First-principles data

We ran r²SCAN+rVV10 on RbBaI3 in R-3 and found that its volumetric mass density is 3.74 g cm⁻³, its energy above the lowest-energy combination of other phases is 76 meV per atom and its E_coh per atom is 3.36 eV per atom. We ran r²SCAN on ordered Cs0.5Rb0.5Sn in C2/c, #15 and found that its volumetric mass density is 4.02 g cm⁻³, its energy above the lowest-energy combination of other phases is 11 meV per atom and its E_coh per atom is 2.37 eV per atom. When LuO in Fm-3m is calculated with HSE06, the volumetric mass density is 12.23 g cm⁻³. When B2 NiSi in Pm-3m, #221 is calculated with r²SCAN, the volumetric mass density is 6.57 g cm⁻³, the energy above the lowest-energy combination of other phases is 239 meV per atom, the E_coh per atom is 4.90 eV per atom and the total DOS at the Fermi energy is 0.21 per eV per atom. In the lab, NiSi (orthorhombic, Pnma) shows a density of 5.92 g/cm³ (theoretical density). We ran r²SCAN on La(SeO4)Br in C2/m, #12 and found that its volumetric mass density is 4.58 g cm⁻³, its energy above the lowest-energy combination of other phases is 15 meV per atom and its E_coh per atom is 4.59 eV per atom. We ran GGA-PBE on TaCrB3 in Cmcm (no spin) and found that its volumetric mass density is 9.84 g cm⁻³, its E_coh per atom is 6.80 eV per atom and its total DOS at the Fermi energy is 0.49 per eV per atom. When KGe2Cl5 in I4/mcm, #140 is calculated with r²SCAN+rVV10, the volumetric mass density is 2.95 g cm⁻³, the energy above the lowest-energy combination of other phases is 8 meV per atom and the E_coh per atom is 3.27 eV per atom. We ran GGA-PBE on Zr2VIr5B2 in P4/mbm, #127 and found that its volumetric mass density is 14.46 g cm⁻³, its energy above the lowest-energy combination of other phases is 146 meV per atom, its E_coh per atom is 7.39 eV per atom and its total DOS at the Fermi energy is 0.57 per eV per atom.